First-principles data

## IrPtSi (110) (space group F-43m), 8.0 Å thick layer
vdW-DF results
electron work function: 5.03 eV

## Ga2MnWO8 (010) (space group Cmmm), 10.0 Å thick layer
DFT (r2SCAN) results
maximum local spin moment: 2.651 Bohr magnetons